Simulation summary

At the GGA-PBE level, a free-standing 2D crystal of Ga3TeSeS shows an electron effective mass of 0.20 m₀.

At the GGA-PBE level, W2TeO9 (No. 65) (remark: doubtful) shows an electron effective mass of 0.26 m₀.

At the GGA-PBEsol level, InGaAl2P4 (Pm) (+0.75% uniaxial strain along [010]) shows an electron effective mass of 0.27 m₀.

According to GGA-PBE, a free-standing 2D crystal of Sn3SSe5 has an electron effective mass of 0.34 m₀.

According to revPBE, SnAl2Ga2O8 (No. 12) has an electron effective mass of 0.31 m₀.

At the GGA-PBEsol level, ordered Sn0.5Ge0.5N (No. 46) shows an electron effective mass of 0.26 m₀.

At the rev-vdW-DF2 level, Hf3SSe5 (No. 146) (-1% biaxial strain in the (0001) plane) (remark: doubtful: the gap is so narrow that the bands may be inverted) shows an electron effective mass of 0.40 m₀.

At the r2SCAN meta-GGA level, corundum-type Ta2Mg4O9 (+1.2% biaxial strain in the (11-20) plane) shows an electron effective mass of 1.38 m₀.

At the GGA-PBEsol level, B2Al3P4As (No. 160) (remark: doubtful: the gap is so narrow that the bands may be inverted) shows an electron effective mass of 0.34 m₀.

According to GGA-PBEsol, YGa4InN6 (No. 156) (-1.5% biaxial strain in the (0001) plane, other dimensions held) has an electron effective mass of 0.16 m₀.

At the GGA-PBEsol level, ZnSiO3 (No. 44) shows an electron effective mass of 0.33 m₀.

According to PBEsol+D3, alpha-cristobalite-like CO2 (-3.6% biaxial strain in the (001) plane, other dimensions held) has an electron effective mass of 1.02 m₀.

At the GFN1-xTB (tight binding) level, GeSi2N4 (No. 160) (-1.2% uniaxial strain along [1-100]) shows an electron effective mass of 0.74 m₀.

At the vdW-DF level, a sheet of Mg2SnSe6S shows an electron effective mass of 0.56 m₀.

At the DFT-LDA level, GeO2 (No. 9) (+1.5% biaxial strain in the (001) plane) shows an electron effective mass of 0.52 m₀.

According to GGA-PBE, pre-perovskite TiPbO3 (No. 87) has an electron effective mass of 1.09 m₀.

At the r2SCAN meta-GGA level, ordered GaP0.5As0.5 (No. 8) (-3% biaxial strain in the (100) plane) shows an electron effective mass of 0.34 m₀.

According to r²SCAN+rVV10, Sn2GeSiO8 (No. 6) (+1% biaxial strain in the (001) plane) has an electron effective mass of 0.23 m₀.

At the GGA-PBEsol level, ZnNaHBr2 (No. 47) shows an electron effective mass of 0.69 m₀.

According to DFT-LDA, MgGeN2 (No. 156) has an electron effective mass of 0.15 m₀.

At the PBE+D3(BJ) level, ordered GaTe0.25Se0.75 (No. 156) (+2.4% uniaxial strain along [11-20]) shows an electron effective mass of 0.07 m₀.

According to PBE+D3(BJ), ordered SnS1.75Se0.25 (No. 6) (-1.5% uniaxial strain along [100]) has an electron effective mass of 0.34 m₀.

According to GGA-PBEsol, NbScO4 (No. 65) has an electron effective mass of 0.82 m₀.

According to GGA-PBE, GeSiO4 (F-43m) has an electron effective mass of 0.48 m₀.

According to GGA-PBEsol, HfZr2SiO8 (C2/m) (remark: doubtful) has an electron effective mass of 0.71 m₀.

At the r2SCAN meta-GGA level, TaAlO4 (No. 65) shows an electron effective mass of 0.88 m₀.

According to GGA-PBEsol, BiNa3SbCl9 (No. 156) has an electron effective mass of 0.86 m₀.

According to r2SCAN meta-GGA, ordered InP0.5As0.5 (No. 156) has an electron effective mass of 0.06 m₀.

At the PBE+D3(BJ) level, Ga2SeS (P3m1) (+1% uniaxial strain along [11-20]) shows an electron effective mass of 0.17 m₀.

At the GGA-PBEsol level, GeSi5C5Sn (R3) (+2% biaxial strain in the (0001) plane, other dimensions held) shows an electron effective mass of 0.34 m₀.

According to WC, NbNaO3 (No. 38) has an electron effective mass of 0.47 m₀.

At the GGA-PBEsol level, SnTiSr2O6 (No. 87) (+1% biaxial strain in the (001) plane) shows an electron effective mass of 0.62 m₀.